Within rVV10, SnZnO<sub>2</sub> (P4mm, tetragonal) is found to have a volume of 17.4 Å³/atom.

GeSc<sub>2</sub>SeTe<sub>3</sub> (Imm2, orthorhombic) (under uniaxial strain of +3% in the [001] direction) was studied in PBEsol, where its volume equals 27.3 Å³/atom.

Within LDA, CdHgZnS3 (Imm2) is found to have a volume of 22.4 Å³/atom.

NbMo<sub>2</sub>S<sub>3</sub>Se<sub>3</sub> (P3m1, trigonal) (ε<sub>biax</sub> = +2.25% in the (0001) plane) was studied in r²SCAN+D3(BJ), where its volume equals 20.1 Å³/atom.

SnSbBr (P3m1, trigonal) was studied in r²SCAN+D3(BJ), where its volume equals 32.3 Å³/atom.

Ir<sub>2</sub>PdNiSi<sub>4</sub> (Pm, monoclinic) was studied in PBE, where its volume equals 14.3 Å³/atom.

Within PET-MAD-S 1.6 (machine-learned potential), Hg<sub>3</sub>ZnTe<sub>4</sub> (Cmmm, orthorhombic) is found to have a volume of 27.5 Å³/atom.

ZrTiO4 (Cmmm) (-1.6% biaxial strain in the (100) plane) was studied in LDA, where its volume equals 11.0 Å³/atom.